WNi6Zn [Cmmm] by r2SCAN meta-GGA (remark: the magnetic order is undecided) => magnetic moment 0.09 μB/atom
Ag24S8ClF7(01-12) surface [R3] by r2SCAN meta-GGA => surface energy 0.26 J/m2
Sr5Ag2O8 [I4/mmm] by r2SCAN meta-GGA => bulk modulus 99 GPa
CuInSnS4(001) surface [Imma] by r2SCAN+rVV10 => surface energy 0.65 J/m2
Ti3TaIn2 [P4/mmm] by r2SCAN+rVV10 => formation energy -0.20 eV/atom
Na2MoO4 [Fd-3m] by G0W0 with the Bethe-Salpeter equation (from r2SCAN) => calculated optical gap by G0W0 and the Bethe-Salpeter equation 4.62 eV, energy of the lowest direct exciton by G0W0 and the Bethe-Salpeter equation 4.65 eV, calculated binding energy of the exciton that the optical gap counts 2.86 eV [measured: optical gap = 4.57 eV (absorption edge from [F(R)hv]^2 plot, UV-Vis diffuse reflectance)]
PS [Pbcn] by r2SCAN+D4 => density 2.41 g/cm³, energy above competing phases 68 meV/atom [measured: PS (α, C2/c): density = 2.22 g/cm³ (290 K, monoclinic)]
Cu3(PO4)2(011) surface [P-1] by RPBE (remark: relaxed again to a b axis 23% longer than its try's) => adsorption energy of O by RPBE 3.40 eV
D011 NiAl3 by r2SCAN meta-GGA => shear modulus 73 GPa, Young's modulus 184 GPa [measured: Young's modulus = 143 GPa]
Nb3B2(210) surface [P4/mbm] by r2SCAN meta-GGA => surface energy 3.33 J/m2
BaPd2Zn2(133) surface [Fddd] by r2SCAN meta-GGA => surface energy 0.81 J/m2
MnAl6Si2(11-20) surface [P-62m] by r2SCAN meta-GGA (remark: perhaps lowered by a distortion) => surface energy 1.05 J/m2